First-principles data

Hg₄SiSe₆ (#9), neutral Se vacancy defect (site 4 of 6), 44-atom host supercell
functional: sX-LDA
computed widest gap near the Fermi level: 0.990 eV
computed gap between filled and empty levels: 0.990 eV

Cs2SnBr2Cl4 (I4/mmm)
functional: HSE06+SOC
remark: doubtful
computed widest gap near the Fermi level: 3.205 eV

RuSi₇Ge₈ (#8), close dopant pair
functional: hybrid DFT (HSE06)
computed widest gap near the Fermi level: 0.413 eV
computed gap between filled and empty levels: 0.413 eV

AlN (F-43m), Te substituting for Al, 1 in 27
functional: hybrid DFT (HSE06)
computed widest gap near the Fermi level: 1.964 eV
computed gap between filled and empty levels: 0.000 eV
expt.: undoped AlN (zinc blende, F-43m): band gap 5.34 eV (indirect)